First-principles data

| Compound | Space group | Case | Theory | Remark | Result |
|---|---|---|---|---|---|
| amorphous SiO₂ with free OH (rearranged, 0.7 HF adsorbed per nm²) | - | reaction HF(g) → HF(surface, split or whole), surface area of 1.45 nm² per cell | HSE06//r²SCAN+rVV10 | not checked against measurements; a rebuilt layer, which a real surface needn't reach; its edge-sharing tetrahedra may be unusually reactive; one patch of a glass that a learned potential made | coverage-averaged reaction energy, 0 → this coverage -2.07 eV |
| amorphous HfO2 with 6.7 OH per nm² | - | reaction O-H* + HfCl4 → O-HfCl3* + HCl at a full inhibitor layer of butanethiol (bound by BuSH + OH* → C4H9S* + H2O; 3.3 per nm²), less one molecule per cell,, 1.19 nm² cell, gas at 10 Pa | transition-state theory on HSE06-D3(BJ)//r²SCAN+rVV10 | not checked against measurements; an unconfirmed saddle; one patch of a glass that a learned potential made; with estimated vibrations | Arrhenius activation energy at 250 °C, relative to the adsorbed state 0.91 eV; log10 of the forward rate constant from the adsorbed state (s⁻¹) at 250 °C 4.4; log10 of the rate constant of the reverse reaction in s⁻¹ at 250 °C 8.9; decadic logarithm of the reaction probability per incident molecule at 250 °C 0.0 |
| amorphous form of InGaZnO₄ | - | Zn atom (neighbours O at 1.88, 1.92, 1.96 and 2.02 Å; H at 1.98 Å; nearest metal Zn at 3.04 Å; 1.98 Å from the defect) at interstitial H (charge 0; as H on metal; nearest metals Zn at 2.0 Å, Ga at 2.3 Å, Ga at 2.5 Å, Zn at 2.6 Å and Zn at 2.7 Å) | LAK on r²SCAN geometries | a learned potential made the glass; the structure isn't a minimum in HSE06; the isotropic part lacks core polarization; this form is never the stable one in HSE06 | isotropic ⁶⁷Zn hyperfine coupling constant -49.6 MHz; smallest-magnitude principal value of the ⁶⁷Zn hyperfine tensor -38.6 MHz; ⁶⁷Zn HFC tensor principal value of intermediate magnitude -48.8 MHz; ⁶⁷Zn hyperfine coupling Azz (largest-magnitude principal value) -61.3 MHz |
| B2 nickel monoaluminide | - | substitutional P on the Ni site (PNi) | DFT (r2SCAN) | not checked against measurements | Ω_rel 5.0 Å³; formation energy sensitivity to equibiaxial tensile strain in the (001) plane, ∂E_form/∂ε -40 meV/%; formation energy change per unit tensile strain under [100] uniaxial stress -12 meV/% |
| the reaction CHCHCHCHCHO* → CHCHCCHCHO* + H* on Ru(0001) | - | - | harmonic transition-state theory on rev-vdW-DF2 | this method missed its lab check on barriers | log10 of the rate constant of the forward reaction in s⁻¹ at 200 °C 11.8; log10 of the rate constant of the forward reaction in s⁻¹ at 300 °C 12.0; log10 of the rate constant of the forward reaction in s⁻¹ at 400 °C 12.2; log10 of the site-normalized backward rate constant in s⁻¹ at unit coverages, 300 °C 8.2 |
| bare Mo(110) | - | reaction Si(nBu)(OH)3 → Si(nBu)(OH)2* + OH* (Si(nBu)(OH)3 = butyltrihydroxysilane), 1.12 nm² cell, gas at 10 Pa | transition-state theory on r²SCAN+rVV10 | this method missed its lab check on sticking probabilities | lg(A/s⁻¹) for the forward reaction of the adsorbed reactant, T = 250 °C 13.1; log10 of the forward rate constant from the adsorbed state (s⁻¹) at 250 °C 11.5 |
| the aqueous cleavage of the Si-Si bond of SiH3-SiH3 (a cluster model of silicon) by OH⁻ | - | 3 further explicit waters, etchant at 1 mol/L, associative path | ωB97M-V/SMD//B3LYP-D4 | this method missed its lab check | G(product complex) − G(separated reactants) at 25 °C -75.2 kJ/mol |
| dissociative electron attachment to gas-phase SiCl₂I yielding I⁻ and SiCl₂ | - | - | ωB97M-V//ωB97X-D3(BJ) | not checked against measurements | Eth (thermochemical, 0 K) -1.75 eV |
| W vacancy in amorphous Ru₄₆W₂₈N₂₆ | - | average over sites | DFT (r2SCAN) | not checked against measurements; a learned potential made the glass; only 2 sites gave a value; sites were chosen for an easy hop of the host's atom | jump barrier of a neighbouring W atom into the vacant site 1.30 eV |
| zinc-blende GeSi | F-43m | interstitial Ar | DFT (r2SCAN) | - | argon Bader net charge at a total defect charge of 0 -0.22 e |
| the gas-phase dissociative electron attachment e⁻ + Ti(GeH3)Cl3 → Ti(GeH3)Cl2⁻ + Cl | - | - | PBE0-D3(BJ)//ωB97X-D3(BJ) | not checked against measurements | Eth (thermochemical, 0 K) 1.88 eV |
| SiC (carborundum) | #186 | one Ti atom replacing one Si atom at the (0001)-plane stacking fault SF(4,1), 4H, Zhdanov sequence towards the Si face, q = 0 | r²SCAN (VASP) | - | Bader charge of Ti at the site nearest the fault plane 1.8 e; distance from Ti on the site closest to the fault plane to its nearest C neighbor 1.997 Å; Ti off-site displacement (site nearest the fault plane) 0.00 Å; Bader charge of Ti far from the fault 1.8 e; shortest nearest-neighbour distance d(Ti–C) at a site remote from the fault 2.000 Å; Ti off-site displacement (far from the fault plane) 0.05 Å |
| amorphous Al2O3 with 7.2 OH per nm² | - | WF6 adsorbed on a full inhibitor layer of aniline (bound by aniline + OH* → C6H6N* + H2O; 4.5 per nm²), 1.11 nm² cell | transition-state theory on optB88-vdW//r²SCAN+rVV10 | not checked against measurements; one patch of a glass that a learned potential made; the slab has a lower form; with estimated vibrations | log10 of the molecular desorption rate constant in s⁻¹ at 250 °C 12.8 |
| initially clean Cu(111) after adsorption of 27.3 H atoms per nm² | - | removal of one surface atom as CuH(g), surface area of 0.66 nm² per cell | RPBE//r²SCAN+rVV10 | not checked against measurements; a rebuilt layer, which a real surface needn't reach; an upper bound | energy of removal at the most favourable site found, using surface ligands where any are needed 2.39 eV |
| diamond cubic elemental silicon | - | migration of the Al interstitial, path: the lowest for long-range travel, charge +1 | DFT (r2SCAN) | - | migration barrier 1.26 eV |
| gas-phase dissociative ionization e⁻ + MoCp(CO)2(NO) → MoCp(CO)(NO) + CO⁺ + 2 e⁻ | - | - | B2GP-PLYP-D3(BJ)//ωB97X-D3(BJ) | not checked against measurements | Eth (thermochemical, 0 K) 16.34 eV |